DFT results

At the ωB97M(2)//PBE0-D3(BJ) level, the gas-phase reaction Nb(NEt2)5 → Nb(NHEt)(NEt2)4 + C2H4 (remark: not checked against measurements) shows a reaction enthalpy change, ΔH_rxn (298 K) of 78.7 kJ/mol.
According to PW6B95-D3(BJ)//ωB97X-D3(BJ), the gas-phase reaction Hf(MeCp)2(CH3)2 + Si(OH)2(OSiH3)2 → Hf(OSi(OH)(OSiH3)2)(MeCp)(CH3)2 + MeCpH (second reactant: a molecular model of a geminal silanol; surface modeled: silica; MeCpH: 1-methylcyclopentadiene) (remark: not checked against measurements) has an enthalpy change from reactants to products at 298 K of -11.2 kJ/mol.
According to r2SCAN-D4//PBE0-D3(BJ), the gas-phase reaction Zn(NMe2)2 + H2O → Zn(NMe2)(OH) + HNMe2 (remark: not checked against measurements) has a reaction enthalpy change, ΔH_rxn (298 K) of -26.7 kJ/mol.
At the r2SCAN-D4//ωB97X-D3(BJ) level, the gas-phase reaction Si(CH3)3(OCH3) + C6H5OH → Si(CH3)3(OC6H5) + CH3OH (second reactant: a molecular model of a phenolic hydroxyl; surface modeled: an oxidised carbon mask, or a resist) (remark: not checked against measurements) shows an enthalpy change from reactants to products at 298 K of 2.9 kJ/mol.
According to ωB97M(2)//PBE0-D3(BJ), the gas-phase reaction Al(N(CH3)2)2(CH3) → Al(N(CH3)2)2 + CH3 (remark: not checked against measurements) has a molar enthalpy of reaction at 298 K of 356.7 kJ/mol.
According to ωB97M-V//PBE0-D3(BJ), the gas-phase reaction AlH2(OtBu) → AlH + tBuOH (remark: not checked against measurements) has a reaction enthalpy change, ΔH_rxn (298 K) of 247.2 kJ/mol, a Gibbs free energy of reaction at 298 K and 1 bar of 206 kJ/mol, a Gibbs free energy of reaction at 500 K and 1 bar of 177 kJ/mol and a Gibbs free energy of reaction at 700 K and 1 bar of 149 kJ/mol.
At the PBE0-D3(BJ) level, the gas-phase reaction TaH3Cp2 → TaH3Cp + Cp (remark: not checked against measurements) shows a molar enthalpy of reaction at 298 K of 463.1 kJ/mol and a reaction entropy change, ΔSr, at 298 K and 1 bar of 237 J/(mol K).
According to r2SCAN-D4//ωB97X-D3(BJ), the gas-phase oxidative addition Rh(MeCp) + HI → RhH(MeCp)I (remark: the same calculation in ωB97M-V missed its lab check on transition metals' reaction enthalpies) has an enthalpy change from reactants to products at 298 K of -279.3 kJ/mol.